Computed values

- orthorhombic ordered Cs0.5K0.5S (space group Imm2, orthorhombic): PBEsol modulus of rigidity (Hill average) 4.27 GPa, modulus of elasticity (Hill average) 11.66 GPa, Poisson's ratio (Hill) 0.365, polycrystalline longitudinal elastic wave velocity v_l 2.748 km s⁻¹, polycrystalline transverse sound velocity 1.267 km s⁻¹
- orthorhombic MgSbS (space group Pmn21, orthorhombic): MACE-MPA-0 (machine-learned potential) modulus of rigidity (Hill average) 14.91 GPa, modulus of elasticity (Hill average) 40.60 GPa, Poisson's ratio (Hill) 0.362, polycrystalline longitudinal elastic wave velocity v_l 4.024 km s⁻¹, polycrystalline transverse sound velocity 1.872 km s⁻¹, Debye temperature from elastic wave velocities 220.1 K
- monoclinic CdHg5Se2Te4 (space group Cm, monoclinic): MACE-MPA-0 (machine-learned potential) modulus of rigidity (Hill average) 13.77 GPa, modulus of elasticity (Hill average) 36.69 GPa, Poisson's ratio (Hill) 0.333, polycrystalline longitudinal elastic wave velocity v_l 2.787 km s⁻¹, polycrystalline transverse sound velocity 1.396 km s⁻¹, Debye temperature from elastic wave velocities 142.6 K
- tetragonal NbRh2Al (space group P4/mmm, tetragonal): PET-OMAD-S (machine-learned potential) modulus of rigidity (Hill average) 97.17 GPa, modulus of elasticity (Hill average) 251.7 GPa, elastic stiffness constant C11 338.1 GPa, elastic stiffness constant C12 112.4 GPa, elastic stiffness constant C13 158.8 GPa, elastic stiffness constant C33 304.2 GPa
- cubic C3S (Ca3SiO5) (space group P-43m, cubic): BEEF-vdW modulus of rigidity (Hill average) 38.84 GPa, modulus of elasticity (Hill average) 102.7 GPa, elastic stiffness constant C11 128.9 GPa, elastic stiffness constant C12 79.40 GPa, elastic stiffness constant C44 52.51 GPa; vs experiment: Ca3SiO5 (phase not stated): Young's modulus 135 GPa
- tetragonal SrMg2PtPb (space group I4mm, tetragonal): MACE-MPA-0 (machine-learned potential) (remark: doubtful: it relaxed to a cell whose proportions differ from the given one's by over 8%) modulus of rigidity (Hill average) 16.33 GPa, modulus of elasticity (Hill average) 43.16 GPa, elastic stiffness constant C11 47.23 GPa, elastic stiffness constant C12 37.04 GPa, elastic stiffness constant C13 31.76 GPa, elastic stiffness constant C33 69.09 GPa
- WIr2Rh (space group Cmcm): PET-OMat-S (machine-learned potential) modulus of rigidity (Hill average) 178.8 GPa, modulus of elasticity (Hill average) 453.9 GPa, ω_max(Γ) of the simulation cell 224.2 cm⁻¹, alloy formation enthalpy from the P63/mmc parent compounds WIr3 and WRh3 -12.06 meV atom⁻¹, Poisson's ratio (Hill) 0.269, polycrystalline longitudinal elastic wave velocity v_l 5.444 km s⁻¹
- tetragonal Zr4AuAg (space group P4/mmm, tetragonal): MACE-MPA-0 (machine-learned potential) modulus of rigidity (Hill average) 37.70 GPa, modulus of elasticity (Hill average) 101.7 GPa, elastic stiffness constant C11 177.4 GPa, elastic stiffness constant C12 75.96 GPa, elastic stiffness constant C13 103.7 GPa, elastic stiffness constant C33 112.5 GPa
- orthorhombic Ta4Pd (space group Fmmm, orthorhombic): EAM (force field) (remark: doubtful: it relaxed to a cell whose proportions differ from the given one's by over 8%) modulus of rigidity (Hill average) 55.37 GPa, modulus of elasticity (Hill average) 150.6 GPa, Poisson's ratio (Hill) 0.360, polycrystalline longitudinal elastic wave velocity v_l 4.031 km s⁻¹, polycrystalline transverse sound velocity 1.886 km s⁻¹, Debye temperature from elastic wave velocities 242.5 K
- monoclinic Sn2Bi2S5 (space group Cm, monoclinic): PBEsol modulus of rigidity (Hill average) 21.44 GPa, modulus of elasticity (Hill average) 54.56 GPa, ω_max(Γ) of the simulation cell 235.4 cm⁻¹, Poisson's ratio (Hill) 0.272, polycrystalline longitudinal elastic wave velocity v_l 3.433 km s⁻¹, polycrystalline transverse sound velocity 1.921 km s⁻¹
- tetragonal HfTa2NbC4 (space group P4/mmm, tetragonal): SevenNet-l3i5 (machine-learned potential) modulus of rigidity (Hill average) 164.9 GPa, modulus of elasticity (Hill average) 417.2 GPa, elastic stiffness constant C11 506.4 GPa, elastic stiffness constant C12 253.0 GPa, elastic stiffness constant C13 127.1 GPa, elastic stiffness constant C33 637.1 GPa
- orthorhombic MgZn4SeTe4 (space group Imm2, orthorhombic): PBEsol modulus of rigidity (Hill average) 21.42 GPa, modulus of elasticity (Hill average) 56.16 GPa, Poisson's ratio (Hill) 0.311, polycrystalline longitudinal elastic wave velocity v_l 3.853 km s⁻¹, polycrystalline transverse sound velocity 2.019 km s⁻¹
- monoclinic LiSbS (space group P21/m, monoclinic): optB88-vdW modulus of rigidity (Hill average) 18.42 GPa, modulus of elasticity (Hill average) 45.32 GPa, Poisson's ratio (Hill) 0.230, polycrystalline longitudinal elastic wave velocity v_l 3.790 km s⁻¹, polycrystalline transverse sound velocity 2.244 km s⁻¹, Debye temperature from elastic wave velocities 255.4 K
- hexagonal Rb2CdZnBi2 (space group P-6m2, hexagonal): BEEF-vdW modulus of rigidity (Hill average) 11.06 GPa, modulus of elasticity (Hill average) 27.33 GPa, elastic stiffness constant C11 46.57 GPa, elastic stiffness constant C12 17.43 GPa, elastic stiffness constant C13 5.55 GPa, elastic stiffness constant C33 21.24 GPa
- TaNb3Ni2 (space group Fmm2): SevenNet-l3i5 (machine-learned potential) modulus of rigidity (Hill average) 40.33 GPa, modulus of elasticity (Hill average) 113.6 GPa, Poisson's ratio (Hill) 0.408, polycrystalline longitudinal elastic wave velocity v_l 5.076 km s⁻¹, polycrystalline transverse sound velocity 2.001 km s⁻¹, Debye temperature from elastic wave velocities 268.7 K
- orthorhombic Al4PAsSb2 (space group Amm2, orthorhombic): PET-OMAD-S (machine-learned potential) modulus of rigidity (Hill average) 32.48 GPa, modulus of elasticity (Hill average) 82.80 GPa, Poisson's ratio (Hill) 0.274, Vickers hardness predicted by an empirical model 4.905 GPa, polycrystalline longitudinal elastic wave velocity v_l 5.261 km s⁻¹, polycrystalline transverse sound velocity 2.933 km s⁻¹
- monoclinic Ca6Te2Se3 (space group C2/m, monoclinic): PBEsol modulus of rigidity (Hill average) 25.35 GPa, modulus of elasticity (Hill average) 62.60 GPa, Poisson's ratio (Hill) 0.235, polycrystalline longitudinal elastic wave velocity v_l 4.402 km s⁻¹, polycrystalline transverse sound velocity 2.592 km s⁻¹
- monoclinic Cu3Au2Sn (space group C2/m, monoclinic): PET-OMAD-S (machine-learned potential) modulus of rigidity (Hill average) 23.17 GPa, modulus of elasticity (Hill average) 65.14 GPa, Poisson's ratio (Hill) 0.406, polycrystalline longitudinal elastic wave velocity v_l 3.381 km s⁻¹, polycrystalline transverse sound velocity 1.347 km s⁻¹, Debye temperature from elastic wave velocities 183.2 K
- CaInSiH (space group P3m1): PET-MAD-S 1.6 (machine-learned potential) modulus of rigidity (Hill average) 31.74 GPa, modulus of elasticity (Hill average) 78.97 GPa, elastic stiffness constant C11 118.8 GPa, elastic stiffness constant C12 43.46 GPa, elastic stiffness constant C13 24.02 GPa, elastic stiffness constant C33 67.23 GPa
- orthorhombic SrMg2Zr2O7 (space group Imm2, orthorhombic): rigid-ion Morse (force field) (remark: doubtful) modulus of rigidity (Hill average) 89.49 GPa, modulus of elasticity (Hill average) 227.0 GPa, Poisson's ratio (Hill) 0.268, polycrystalline longitudinal elastic wave velocity v_l 7.780 km s⁻¹, polycrystalline transverse sound velocity 4.378 km s⁻¹, Debye temperature from elastic wave velocities 620.5 K
- orthorhombic Cs2Li4AsSb (space group Pmm2, orthorhombic): MACE-MPA-0 (machine-learned potential) modulus of rigidity (Hill average) 12.32 GPa, modulus of elasticity (Hill average) 30.54 GPa, Poisson's ratio (Hill) 0.240, polycrystalline longitudinal elastic wave velocity v_l 3.268 km s⁻¹, polycrystalline transverse sound velocity 1.912 km s⁻¹, Debye temperature from elastic wave velocities 202.7 K
- In2Bi2Se5 (space group P-3m1): LDA modulus of rigidity (Hill average) 23.10 GPa, modulus of elasticity (Hill average) 60.46 GPa, elastic stiffness constant C11 88.10 GPa, elastic stiffness constant C12 35.26 GPa, elastic stiffness constant C13 41.05 GPa, elastic stiffness constant C33 65.81 GPa
- monoclinic Na2SrI4 (space group C2/m, monoclinic): PET-OMat-S+D3(BJ) (machine-learned potential) modulus of rigidity (Hill average) 5.69 GPa, modulus of elasticity (Hill average) 15.06 GPa, Poisson's ratio (Hill) 0.323, polycrystalline longitudinal elastic wave velocity v_l 2.347 km s⁻¹, polycrystalline transverse sound velocity 1.200 km s⁻¹, Debye temperature from elastic wave velocities 118.6 K
- hexagonal HfCuZn4 (space group P6/mmm, hexagonal): MACE-MPA-0 (machine-learned potential) modulus of rigidity (Hill average) 27.42 GPa, modulus of elasticity (Hill average) 75.62 GPa, elastic stiffness constant C11 201.8 GPa, elastic stiffness constant C12 73.99 GPa, elastic stiffness constant C13 62.47 GPa, elastic stiffness constant C33 148.4 GPa